| Formula | Case | Functional | Remark | Initial-state Ga 1s core-level binding energy shift relative to the Ga average in the defect-free film [eV] | Defect-induced initial-state shift in the Ga 1s binding energy of the same atom [eV] |
|---|---|---|---|---|---|
| a-Ga₂O₃ | Ga atom (neighbours O at 1.81, 1.84, 1.85 and 1.87 Å; nearest metal Ga at 3.02 Å; 3.94 Å from the defect) at an O vacancy (charge +2; the missing O was bonded to 3 Ga; nearest metals Ga at 2.4 Å, Ga at 2.5 Å, Ga at 2.7 Å, Ga at 3.1 Å and Ga at 3.7 Å) | r2SCAN | not checked against measurements; a learned potential made the glass; includes a lasting rearrangement of the glass; without the cell's charged background, about 0.2 eV higher per unit of positive charge; with the core hole its sign may differ | -0.39 | -0.78 |
| amorphous Ga-Zn mixed oxide with a molar Ga-to-Zn ratio of 1:1 | Ga atom (bonded to 4 O; 3.94 Å from the defect) at an O vacancy (charge 0; the missing O was bonded to 2 Ga and 1 Zn; nearest metals Ga at 1.6 Å, Zn at 1.7 Å, Ga at 2.8 Å, Zn at 3.0 Å and Ga at 3.2 Å) | r2SCAN | not checked against measurements; a learned potential made the glass; with the core hole its sign may differ | -0.09 | -0.13 |